When Al4 B2 N1 P5 (P1) is calculated with PBEsol+D3 (remark: doubtful: it includes the strain energy of another functional's geometry), the alloy formation enthalpy from the P31m parent compounds Al₆P₅N and B₆P₅N is 75.71 meV per atom.